HSE06 run on RuAsSe in P21/c, (110) surface, 8.2 Å film finished: ionization potential = 5.34 eV
r2SCAN run on (001)-oriented Pb2SeTe surface in P4/nmm, 12.6 Å thick film finished: ionization potential = 4.58 eV
optB88-vdW run on Ca2BN2Cl in Pnma, (001) surface, 9.0 Å film finished: ionization potential = 2.97 eV
r2SCAN run on (100)-oriented Li2EuGeS4 surface in I-42m, 6.5 Å thick film finished: ionization potential = 4.54 eV